Calculated properties

Formula  Symmetry  Functional  Hole mass (along a) [m_e]  Hole mass (at 11° from [01−1]) [m_e]
C$_{9}$H$_{9}$N$_{3}$O$_{6}$RbS$_{2}$V  P$\bar{1}$, No. 2  r²SCAN+rVV10  2.8  28